Computed values

- AsIrTe (Pca2₁, #29), -2.25% strain along [010], no Poisson relaxation: PBEsol mean electron mass 0.61 m_e
- Pb₂S₂SnTe (P3̄m1, #164): TPSS (remark: doubtful: the gap is so narrow that the bands may be inverted) mean electron mass 0.11 m_e